Calculated properties

PbCd (space group P4/mmm, tetragonal) / LAK (remark: doubtful: it includes the strain energy of another functional's geometry) / energy of mixing from Pb and Cd in the Fm-3m structure 57.35 meV/atom